Ga6P2AsSb3 [P3m1, trigonal]
functional: DFT (PBEsol)
heat of formation: -0.18 eV per atom